Simulation summary

| crystal | case | theory | remark | quadrupole coupling C_Q of ¹⁷O [MHz] |
|---|---|---|---|---|
| low-density amorphous InGaZnO₄ (4.75 g/cm³) | O atom (bonded to 1 In, 1 Ga and 1 Zn at 1.81 to 2.10 Å), non-defective cell, melt-quench realization 3 | LAK on r2SCAN geometries | such values missed their lab check; a learned potential made the glass | 4.05 |